Computed values

When C_i near the nitrided SiO2/4H-SiC(11-20) interface (2.3 Å into the 4H-SiC from interface 2, bonded to 1 C + 1 N + 1 Si at charge +2, bonded to 4 Si at charge -1, Fermi level at the VBM of 4H-SiC, against graphite) is calculated with HISS (remark: one site in one model; its depth differs with its charge; not checked against measurements), the defect formation energy in charge state +2 is 3.16 eV.

When a vacant O site near the interface of the HfO2/SiO2 stack on the (110) face of Si (0.1 Å into the amorphous HfO2 from interface 2, the first interface of SiO2 with HfO2, total charge +1, reaction: H in the O vacancy → the vacancy + H on a nearby anion) is calculated with HISS + transition-state theory with a kT/h prefactor (remark: one path at one site in one model; an end point may not be fully relaxed; not checked against measurements), the order of magnitude, log10(k/s⁻¹), of the forward rate with zero-point vibrational energy correction at 125 °C is -34.5, the order of magnitude, log10(k/s⁻¹), of the forward rate with zero-point vibrational energy correction at 400 °C is -14.9, the base-10 logarithm of the reverse rate constant (s⁻¹) including zero-point energy at 125 °C is -1.3 and the base-10 logarithm of the reverse rate constant (s⁻¹) including zero-point energy at 400 °C is 4.7.

We ran r2SCAN+rVV10//rev-vdW-DF2 on the reaction CH3NH2* → CH2NH2* + H* on Al-terminated D023-ZrAl3(110) (remark: not checked against measurements) and found that its energy of reaction with all species adsorbed separately is -0.12 eV.

When antipolar Pbca ZrO2 with a cation-site Ca fraction of 3.12% and O-site vacancy fractions of 1.56% compensating plus 3.12% uncompensated (stress-free, Zr31CaO61 SQS supercell, one configuration) is calculated with r2SCAN+rVV10 (remark: not checked against measurements), the energy relative to the polar o-phase (Pca2_1) is -11.3 meV per formula unit.